WS₂:Ta (N_Ta = 10^18 cm⁻³, T_growth = 1100 °C, anion share = 0.1)
functional: VASP (PBEsol with hybrid band edges)
common logarithm of the number of holes per cubic centimeter: 16.84
acceptor level E_A: 0.203 eV
log₁₀(solubility/cm⁻³): 20.57
μ − μ_sat: -1.41 eV